When LiBiNiF6 (P42nm) is calculated with r2SCAN+U, the mean Bader basin volume (Li) is 3.2 Å³, the mean Bader basin volume (Bi) is 17.3 Å³, the mean Bader basin volume (Ni) is 8.9 Å³ and the mean Bader basin volume (F) is 14.8 Å³.
We ran r2SCAN+rVV10 on YEr2Cs3S6 (#12) and found that its volume is 28.2 Å³ per atom.